DFT results

GaN(0001) carrying 3 Cl per 4 outermost Ga, one impact of a neutral 35 eV Ar atom, 0° off-normal, 0 K slab, initial line of flight 1.42 Å from Cl (1.8 Å above z = 0) and 0.16 Å from Ga (0.1 Å below), depth z positive into the slab from the outermost host atom by r²SCAN molecular dynamics (remark: one trajectory, not a mean) => shortest projectile–atom distance in the 1 fs snapshot 3.67 Å, shortest projectile–atom distance in the 6 fs snapshot 3.08 Å, shortest projectile–atom distance in the 11 fs snapshot 2.53 Å, shortest projectile–atom distance in the 16.2 fs snapshot 2.06 Å, shortest projectile–atom distance in the 21.7 fs snapshot 1.83 Å, shortest projectile–atom distance in the 28 fs snapshot 2.07 Å
bare Si(111), with adatoms and rest atoms (2×2), one impact of a neutral 25 eV Ar atom, incident along the surface normal, on a trajectory passing 1.28 Å from the Si atom 1.3 Å below the top and 1.35 Å from the Si atom 1.8 Å below the top, substrate at 0 K, depth measured down from the topmost host atom, negative above it by r²SCAN molecular dynamics (remark: one trajectory, not a mean) => shortest projectile–atom distance in the 34.5 fs snapshot 1.85 Å, shortest projectile–atom distance in the 45 fs snapshot 2.14 Å, shortest projectile–atom distance in the 87.2 fs snapshot 2.20 Å, shortest projectile–atom distance in the 165.2 fs snapshot 3.27 Å, shortest projectile–atom distance in the 237.2 fs snapshot 3.02 Å, shortest projectile–atom distance in the 288.2 fs snapshot 4.01 Å